Within optB88-vdW, a neutral vacant Hf site in Hf2TaNbC4 (R-3m) (vs. pure elements, 32 atoms/cell) (remark: doubtful: it includes the strain energy of another functional's geometry) is found to have a formation energy of 6.59 eV.